Calculated properties

| compound | space group | system | method | remark | result |
|---|---|---|---|---|---|
| AsMgP | Pna2₁ | - | DFT-HSE06 | - | mixing enthalpy with respect to Pna21 MgP₂ and Pna21 MgAs₂ 22.64 meV/atom |
| intermetallic SrAu₂Cu | R3̄m | (101̄0)-oriented surface, 7.7 Å film | TASK | doubtful | density of states within about 0.2 eV of the Fermi energy 0.232 states/eV per atom |
| BGa₃InP₅ | R3m | - | DFT-PBEsol | without LO-TO splitting | highest Γ-point phonon frequency 717 cm⁻¹ |
| Pb₂SnBr₆ (lead tin bromide) | R3̄m | - | DFT-HSE06 | - | calculated widest gap in the density of states around EF 2.779 eV; calculated energy of the lowest unoccupied state relative to the highest occupied state 2.779 eV |
| CN₆Zr₇ | C2/m | neutral N vacancy (V_{N}) (site 2 of 3), 42-atom cell, from the pure elements | PET-OMat-S (machine-learned potential) | - | defect formation energy 3.1 eV |
| CoGe₂Ni₇Si₂ | Pm | Ga-for-Si substitution (Ga_{Si}) (next to 10 Ni), 1 in 4 | DFT-r2SCAN | - | substitutional energy 0.5 eV |
| Sc5Ge2Te2 | Cmce | neutral Te vacancy, 36-atom cell, from the pure elements | DFT-r2SCAN | - | defect formation energy 4.2 eV |
| GaAlNP | Cm | S substituting for P (site 2 of 3), 1 in 9 | DFT-HSE06 | doubtful: it includes the strain energy of another functional's geometry | substitutional energy -0.1 eV |
| ZrPdSb (zirconium palladium antimonide) | Pnma | (001)-oriented surface, 7.9 Å film | r²SCAN+SOC | - | work function Φ 3.7 eV |
| intermetallic Pt₇Cu₂ | P3̄1m | neutral Cu vacancy (V_{Cu}), 27-atom cell | DFT-HSE06 | - | density of states within about 0.4 eV of the Fermi energy 0.672 states/eV per atom |
| Ag₂STe | Cmc2₁ | (100)-oriented surface, 6.7 Å film | DFT-r2SCAN | - | VBM depth below vacuum 4.9 eV |
| TiRhGe (titanium rhodium germanide) | P6₃/mmc | (101̄0)-oriented surface, 11.2 Å film | DFT-HSE06 | doubtful: it includes the strain energy of another functional's geometry | γ_surf 2.1 J m-2 |
| intermetallic Ca₂HgSn | Fm3̄m | - | SevenNet-l3i5+D3(BJ) (machine-learned potential) | - | mean atomic volume 27 Å3/atom |
| W2TiSi2C5 | R3m | In substituting for Si (site 2 of 2), 1 in 8 | DFT-HSE06 | - | density of states within about 0.4 eV of the Fermi energy 0.243 states/eV per atom |
| ZrTiVSe₆ (zirconium titanium vanadium selenide) | Cm | - | DFT (LDA) | doubtful: it includes the strain energy of another functional's geometry | E_f -1.0 eV per atom |
| C₇Nb₂PSi₂Ta₄ | P3m1 | far pair | DFT-r2SCAN | doubtful: the cells may differ in a second way, such as a distortion that only some of them made, so their differences needn't come from the stated change | pair interaction energy (negative = attractive) -1.194 eV |